crystal & space group & system & method & remark & vertical transition energy for radiative hole capture, initial charge state +2 [eV] \\
\hline
monoclinic hafnium dioxide & P2$_{1}$/c & interstitial H atom adjacent to C on the O site, oxygen site having 3 hafnium neighbours, mean distance 2.08 Å, excess of spin-up over spin-down worth 0 μB at charge +3 and 1 μB at charge +2, charge +2 relaxed to a metastable form & r²SCAN & it has rearranged away from the named sites; one charge is never the lowest (negative U); the host also self-traps holes; such energies were too low in their lab check & 2.66 \\